Simulation summary

crystal  system  method  remark  result
amorphous oxide of In and Zn in the atomic ratio 5:1  In atom (bonded to 6 O; 3.35 Å from the defect) at an O vacancy with one H 4.1 Å away (charge +1; as H on metal; the missing O was bonded to 4 In; the metals nearest to the vacant site are In at 2.2 Å, In at 2.3 Å, In at 2.5 Å, In at 2.7 Å and Zn at 2.9 Å)  r²SCAN  not checked against measurements; a learned potential made the glass; without the cell's charged background, about 0.2 eV higher per unit of positive charge; with the core hole its sign may differ  In 1s binding energy shift in the initial-state approximation, relative to the In mean in the pristine film -0.07 eV; initial-state In 1s core-level shift (CLS) from the same atom's binding energy in the pristine structure -0.07 eV
amorphous oxide of In and Ga in the atomic ratio 1:2  In atom (bonded to 6 O; 3.28 Å from the defect) at interstitial H (charge -1; as a hydroxyl; nearest metals Ga at 2.4 Å, Ga at 2.5 Å, Ga at 2.7 Å, Ga at 2.8 Å and In at 3.2 Å)  r²SCAN  not checked against measurements; a learned potential made the glass; it may ionize in a larger cell; metals trap two of the electrons, and in HSE06 such forms are almost never as stable as charge +1; without the cell's charged background, about 0.2 eV higher per unit of positive charge; with the core hole its sign may differ  In 1s binding energy shift in the initial-state approximation, relative to the In mean in the pristine film 0.28 eV; initial-state In 1s core-level shift (CLS) from the same atom's binding energy in the pristine structure 0.06 eV
In2O3 (amorphous)  In atom (bonded to 5 O; 3.44 Å from the defect) at interstitial H (charge +1; as a hydroxyl; nearest metals In at 2.4 Å, In at 2.6 Å, In at 2.7 Å, In at 2.9 Å and In at 3.0 Å)  r²SCAN  not checked against measurements; a learned potential made the glass; without the cell's charged background, about 0.2 eV higher per unit of positive charge; with the core hole its sign may differ  In 1s binding energy shift in the initial-state approximation, relative to the In mean in the pristine film 0.18 eV; initial-state In 1s core-level shift (CLS) from the same atom's binding energy in the pristine structure 0.08 eV
amorphous oxide of In and Ga in the atomic ratio 3:1  In atom (bonded to 5 O and 1 H; to 5 O without the defect; 1.96 Å from the defect) at an O vacancy holding one H (charge +1; as H on metal; the missing O was bonded to 3 In and 1 Ga; nearest metals Ga at 2.0 Å, In at 2.1 Å, In at 2.2 Å, In at 2.4 Å and In at 3.6 Å)  r²SCAN  not checked against measurements; a learned potential made the glass; without the cell's charged background, about 0.2 eV higher per unit of positive charge; with the core hole its sign may differ  In 1s binding energy shift in the initial-state approximation, relative to the In mean in the pristine film 0.43 eV; initial-state In 1s core-level shift (CLS) from the same atom's binding energy in the pristine structure 0.21 eV
amorphous multicomponent oxide with In, Ga and Zn cations in a mole ratio of 2:1:2  In atom (bonded to 5 O; 2.97 Å from the defect) at an O vacancy holding one H (charge +1; as H on metal; the missing O was bonded to 1 In, 1 Ga and 1 Zn; nearest metals Ga at 1.9 Å, Zn at 2.2 Å, Zn at 2.7 Å, In at 3.0 Å and Ga at 3.7 Å)  r²SCAN  not checked against measurements; a learned potential made the glass; without the cell's charged background, about 0.2 eV higher per unit of positive charge; with the core hole its sign may differ  In 1s binding energy shift in the initial-state approximation, relative to the In mean in the pristine film 0.48 eV; initial-state In 1s core-level shift (CLS) from the same atom's binding energy in the pristine structure 0.03 eV
amorphous In-Ga oxide (In:Ga = 1:1)  In atom (neighbours O at 2.11, 2.13, 2.13, 2.18, 2.31 and 2.35 Å; nearest metal Ga at 3.09 Å), defect-free, quenched sample 6  r²SCAN  not checked against measurements; a learned potential made the glass  In 1s binding energy shift in the initial-state approximation, relative to the In mean in the pristine film -0.31 eV
amorphous oxide of In and Ga in the atomic ratio 2:1  In atom (bonded to 5 O; 3.89 Å from the defect) at an O vacancy (charge 0; the missing O was bonded to 1 In and 2 Ga; nearest metals Ga at 1.7 Å, Ga at 2.0 Å, In at 2.4 Å, In at 2.9 Å and Ga at 3.7 Å)  r²SCAN  not checked against measurements; a learned potential made the glass; it may ionize in a larger cell; with the core hole its sign may differ  In 1s binding energy shift in the initial-state approximation, relative to the In mean in the pristine film 0.16 eV; initial-state In 1s core-level shift (CLS) from the same atom's binding energy in the pristine structure 0.00 eV
amorphous multicomponent oxide with In, Ga and Zn cations in a mole ratio of 3:2:1  In atom (bonded to 5 O; 2.83 Å from the defect) at interstitial H (charge +1; as a hydroxyl; nearest metals Ga at 2.5 Å, In at 2.6 Å, In at 2.8 Å, In at 3.1 Å and In at 3.3 Å)  r²SCAN  not checked against measurements; a learned potential made the glass; without the cell's charged background, about 0.2 eV higher per unit of positive charge; with the core hole its sign may differ  In 1s binding energy shift in the initial-state approximation, relative to the In mean in the pristine film 0.27 eV; initial-state In 1s core-level shift (CLS) from the same atom's binding energy in the pristine structure 0.15 eV
amorphous oxide of In and Zn in the atomic ratio 1:1  In atom (bonded to 4 O and 1 H; to 5 O without the defect; 1.92 Å from the defect) at an O vacancy with one H 3.6 Å away (charge -1; as H on metal; the missing O was bonded to 1 In and 3 Zn; the metals nearest to the vacant site are In at 2.0 Å, Zn at 2.1 Å, In at 2.4 Å, In at 2.6 Å and Zn at 3.1 Å)  r²SCAN  not checked against measurements; a learned potential made the glass; it may ionize in a larger cell; metals trap two of the electrons, and in HSE06 such forms are almost never as stable as charge +1; without the cell's charged background, about 0.2 eV higher per unit of positive charge; with the core hole its sign may differ  In 1s binding energy shift in the initial-state approximation, relative to the In mean in the pristine film 0.07 eV; initial-state In 1s core-level shift (CLS) from the same atom's binding energy in the pristine structure 0.12 eV